[ωB97M-V/SMD//B3LYP-D4] INT3 species formed when aqueous HF cleaves the Si-O bond of the SiO2 cluster model SiF3-OSi(OH)3, 4 further explicit waters, etchant at 1 mol/L, associative path; at this point: adduct: Si-O Wiberg bond order (bond to the leaving group) = 0.38, intrinsic atomic orbital partial charge on the central silicon atom = 2.00 e, IAO charge q(O) of the leaving atom = -0.86 e
[ωB97M-V/SMD//B3LYP-D4] the intermediate in the aqueous cleavage of the Si-O bond of Si(CH3)(OH)2-OSiH3 (a cluster model of a low-k organosilicate) by OH⁻, 2 further explicit waters, etchant at 1 mol/L, associative path; at this point: adduct: Si-O Wiberg bond order (bond to the leaving group) = 0.49, intrinsic atomic orbital partial charge on the central silicon atom = 1.77 e, IAO charge q(O) of the leaving atom = -1.05 e
[ωB97M-V/SMD//B3LYP-D4] the second transition state in the aqueous cleavage of the Si-O bond of Si(OH)3-OH by HF, 6 further explicit waters, etchant at 1 mol/L, associative path; at this point: H transfer: Si-O Wiberg bond order (bond to the leaving group) = 0.48, intrinsic atomic orbital partial charge on the central silicon atom = 1.91 e, IAO charge q(O) of the leaving atom = -0.79 e
[ωB97M-V/SMD//B3LYP-D4] first transition state in the aqueous cleavage of the Si-O bond of Si(OH)3-OSn(OH)3 (a cluster model of a silicate of Sn) by OH⁻, 3 further explicit waters, etchant at 1 mol/L, associative path; at this point: Si-O forms and H transfer: Si-O Wiberg bond order (bond to the leaving group) = 0.59, intrinsic atomic orbital partial charge on the central silicon atom = 1.88 e, IAO charge q(O) of the leaving atom = -0.85 e, Wiberg bond order of the Si–O bond being formed = 0.43
[ωB97M-V/SMD//B3LYP-D4] fourth transition state in the aqueous cleavage of the Si-O bond of Si(NH2)2(OH)-OSiH3 (a cluster model of silicon oxynitride) by H2F3⁻, 3 further explicit waters, etchant at 1 mol/L, associative path; at this point: Si-O breaks: Si-O Wiberg bond order (bond to the leaving group) = 0.07, intrinsic atomic orbital partial charge on the central silicon atom = 1.93 e, IAO charge q(O) of the leaving atom = -1.06 e
[ωB97M-V/SMD//B3LYP-D4] second intermediate in the aqueous cleavage of the Si-O bond of Si(OH)3-OB(OH)2 (a cluster model of borosilicate glass) by HF with H3PO4, 3 further explicit waters, etchant at 1 mol/L, its parts already together, associative path; at this point: adduct: Si-O Wiberg bond order (bond to the leaving group) = 0.47, intrinsic atomic orbital partial charge on the central silicon atom = 1.93 e, IAO charge q(O) of the leaving atom = -0.83 e, Wiberg bond order of the new Si–F bond = 0.50
[ωB97M-V/SMD//B3LYP-D4] intermediate in the aqueous cleavage of the Si-O bond of Si(NH2)(OH)2-OSiH3 (a cluster model of silicon oxynitride) by H2PO4⁻, 3 further explicit waters, etchant at 1 mol/L, associative path; at this point: adduct: Si-O Wiberg bond order (bond to the leaving group) = 0.65, intrinsic atomic orbital partial charge on the central silicon atom = 1.85 e, IAO charge q(O) of the leaving atom = -1.03 e
[ωB97M-V/SMD//B3LYP-D4] first intermediate in the aqueous cleavage of the Si-O bond of SiF-O at a corner of the prism Si6O9, on the edge between its two triangles, whose other corners bear H (a cluster model of SiO2) by HF, 3 further explicit waters, etchant at 1 mol/L, associative path; at this point: adduct: Si-O Wiberg bond order (bond to the leaving group) = 0.65, intrinsic atomic orbital partial charge on the central silicon atom = 1.96 e, IAO charge q(O) of the leaving atom = -1.01 e
[ωB97M-V/SMD//B3LYP-D4] the first transition state in the aqueous cleavage of the Si-O bond of SiF-O at a corner of the cube Si8O12, whose other corners bear H (a cluster model of SiO2) by OH⁻, 3 further explicit waters, etchant at 1 mol/L, associative path; at this point: Si-O forms: Si-O Wiberg bond order (bond to the leaving group) = 0.73, intrinsic atomic orbital partial charge on the central silicon atom = 1.99 e, IAO charge q(O) of the leaving atom = -1.00 e, Wiberg bond order of the Si–O bond being formed = 0.11
[ωB97M-V/SMD//B3LYP-D4] third intermediate in the aqueous cleavage of the Si-O bond of SiF3-OSn(OH)3 (a cluster model of a silicate of Sn) by HF with H3O⁺, 3 further explicit waters, etchant at 1 mol/L, its parts already together, associative path; at this point: adduct: Si-O Wiberg bond order (bond to the leaving group) = 0.44, intrinsic atomic orbital partial charge on the central silicon atom = 2.00 e, IAO charge q(O) of the leaving atom = -0.83 e
[ωB97M-V/SMD//B3LYP-D4] second transition state in the aqueous cleavage of the Si-O bond of Si(C(CH3)3)(CH3)2-OSiH3 (a cluster model of a silylated oxide or low-k film) by F⁻, 3 further explicit waters, etchant at 1 mol/L, associative path; at this point: Si-O breaks: Si-O Wiberg bond order (bond to the leaving group) = 0.23, intrinsic atomic orbital partial charge on the central silicon atom = 1.53 e, IAO charge q(O) of the leaving atom = -1.02 e
[ωB97M-V/SMD//B3LYP-D4] second transition state in the aqueous cleavage of the Si-O bond of Si(OSiH3)2F-OSiH3 (a cluster model of SiO2) by water (helped by acetic acid), 3 further explicit waters, etchant at 1 mol/L, associative path; at this point: Si-O breaks and 2 H transfers: Si-O Wiberg bond order (bond to the leaving group) = 0.49, intrinsic atomic orbital partial charge on the central silicon atom = 1.91 e, IAO charge q(O) of the leaving atom = -0.97 e